1. the reaction SiN* → N* + Si* on Co/Si-terminated CoSi(100): harmonic transition-state theory on RPBE//rev-vdW-DF2 (remark: the saddle has no imaginary mode on a rigid slab) decadic logarithm of the forward rate coefficient in s⁻¹ at 200 °C 1.9, decadic logarithm of the forward rate coefficient in s⁻¹ at 300 °C 3.8, decadic logarithm of the forward rate coefficient in s⁻¹ at 400 °C 5.2, log10 of the reverse rate constant in s⁻¹ at 300 °C, per site at unit coverages 7.7